According to MGGAC, cubic Ca3SbBr3 (Pm-3m, No. 221) has a conduction-band effective mass of 0.44 m0.
According to HSE06 hybrid DFT, SrZn (R-3m) has a calculated band gap of 0.0 eV.
At the PET-OMAD-S (machine-learned potential) level, orthorhombic Ta2Hf2C3N (Pmmm, No. 47) shows a heat of formation of -1.1 eV per atom.
According to r2SCAN+SOC, TiNbMoCu (F-43m) (+0.5% biaxial strain in the (001) plane) has a DOS within ~0.2 eV of E_F of 0.947 states/eV per atom, an avg. Fermi velocity v_F of 3.448 10⁵ m/s, a strain energy per atom of 0.416 meV atom⁻¹ and a mean in-plane stress (negative in compression) of 0.900 GPa.
According to MACE-MPA-0 (machine-learned potential), monoclinic Sn2LaKO6 (C2/m, No. 12) has a heat of formation of -2.2 eV per atom.
According to r2SCAN meta-GGA, KNaLiVS4 (I-4) has a hole conductivity effective mass (directional harmonic mean) of 1.224 m0.
According to GGA-PBEsol, monoclinic ZnCaBaCs2Se4 (Cm, No. 8) has a heat of formation of -1.4 eV per atom.
According to MACE-MPA-0 (machine-learned potential), cubic AlSc3O (Pm-3m, No. 221) has an incompressibility of 91 GPa.
At the BLYP level, GeSi4 (I-4m2) shows an atomic volume of 22 Å3/atom.
According to r2SCAN meta-GGA, Sn6SiGe5 (Cm) has an atomic volume of 28 Å3/atom.
At the HSE06 hybrid DFT level, monoclinic NiV4 (C2/m, No. 12) (-3% (001) biaxial strain) shows a DOS within ~0.2 eV of E_F of 0.828 states/eV per atom, a strain energy per atom of 25.27 meV atom⁻¹ and a mean in-plane stress (negative in compression) of -7.421 GPa.
According to r2SCAN+D3(BJ)-ATM, monoclinic TaCsOBr2Cl2 (C2, No. 5) has a static k value of 7.